DFT results

* Cr5B2Ge (I4/mcm), Ge_B⁰ center, supercell size: 32 atoms, reference: pure elements: PET-OMat-S (machine-learned potential) defect formation energy 2.87 eV